[PBE+U] Ba2MnTcO6 (barium manganese technetium oxide) (space group I4/mmm, No. 139): magnetic moment = 0.00 μ_B/atom